DFT results

[PBE+SOC] hcp Hf (space group P63/mmc): DOS within ~0.2 eV of EF = 0.807 states/eV per atom
[BLYP] rock-salt VN (space group Fm-3m): DOS within ~0.2 eV of EF = 0.948 states/eV per atom, ⟨vF⟩ = 3.916 10⁵ m/s
[PBE] Ag4Bi (space group Ccce), at 1.5 GPa: DOS within ~0.2 eV of EF = 0.321 states/eV per atom
[vdW-DF2] B1 Mg1 Ni3 (space group Pm3̄m, #221): DOS within ~0.2 eV of EF = 0.776 states/eV per atom